La2CuZnSi2 in #187 by r2SCAN => elastic constant C11 164 GPa, elastic constant C12 46.0 GPa, elastic constant C13 54.3 GPa, elastic constant C33 115 GPa, elastic constant C44 51.4 GPa
Mn15O20Br6 in #225 by r2SCAN+U => elastic constant C11 205 GPa, elastic constant C12 91.3 GPa, elastic constant C44 62.8 GPa
LiEuGe2 in #62 by r2SCAN => elastic constant C11 65.4 GPa, elastic constant C12 24.3 GPa, elastic constant C13 25.7 GPa, elastic constant C22 135 GPa, elastic constant C23 23.9 GPa, elastic constant C33 90.4 GPa
Mg4RhCu3 in #123 by r2SCAN => elastic constant C11 163 GPa, elastic constant C12 19.8 GPa, elastic constant C13 79.5 GPa, elastic constant C33 105 GPa, elastic constant C44 68.7 GPa, elastic constant C66 9.3 GPa
Sr3O2(AsO4) in #36 by r2SCAN => elastic constant C44 36.5 GPa, elastic constant C55 37.7 GPa, elastic constant C66 17.5 GPa
Pt2TeSe3 in #12 by r2SCAN+rVV10 => elastic constant C46 -17.1 GPa
Sr3Mg3Zn8 in #71 by r2SCAN => elastic constant C44 27.0 GPa, elastic constant C55 16.7 GPa, elastic constant C66 34.8 GPa
Ti4RhN2 in Cmcm by r2SCAN => elastic constant C44 100 GPa, elastic constant C55 133 GPa, elastic constant C66 147 GPa
Ga4Sb2O9 in #55 by r2SCAN => elastic constant C11 154 GPa, elastic constant C12 79.1 GPa, elastic constant C13 66.3 GPa, elastic constant C22 151 GPa, elastic constant C23 76.6 GPa, elastic constant C33 233 GPa
defect chalcopyrite CdIn2Te4 in I-4 by r2SCAN+rVV10 => elastic constant C16 0.2 GPa
Ba2MgTe3O12 in #166 by r2SCAN => elastic constant C11 198 GPa, elastic constant C12 37.9 GPa, elastic constant C13 33.2 GPa, elastic constant C33 161 GPa, elastic constant C44 27.9 GPa, elastic constant C14 -0.9 GPa
LiDyO2 in #62 by r2SCAN => elastic constant C44 55.3 GPa, elastic constant C55 78.3 GPa, elastic constant C66 50.5 GPa